The adsorbed product of the step O-TaCl4* + AlMe3 → O-TaMeCl3* + AlMe2Cl (earlier: TaCl5 binds at O-H and loses Cl as HCl) on low-cristobalite SiO2 (101) facet terminated by single silanols at 4.9/nm² (coverage 0.61 × 10¹⁴ cm⁻²) was studied in r2SCAN on r2SCAN+rVV10 geometries (remark: the product may have lower forms), where its vacuum level with the adsorbate relative to that of the adsorbate-free surface equals 0.03 eV.
Diffusion of the Pd_Rh-Vac_Rh complex in fcc Rh (path: the lowest for long-range travel) was studied in DFT (PBEsol) (remark: a rival form or path lies close; this method missed its lab check), where its ΔVm (> 0 if the migration barrier rises under compression) equals 2.8 Å3, its biaxial strain sensitivity of the activation energy for migration, (111) plane, tension positive, signed minimum over orientations equals -89 meV/%, its maximum ∂Em/∂ε_biax over orientations, (111) plane, tensile strain positive equals -64 meV/%, its (∂Em/∂ε)_min over orientations, uniaxial stress along [100], tension positive equals -137 meV/% and its max. dE_m/dε over orientations (uniaxial stress ∥ [100], tensile ε > 0) equals 42 meV/%.